Au4CuInSn6 (#1), neutral Sn vacancy defect (Vac_{Sn}) (next to 4 Au and 2 Cu), 24-atom cell, from the pure elements by SevenNet-l3i5 (machine-learned potential) -> E_form 0.90 eV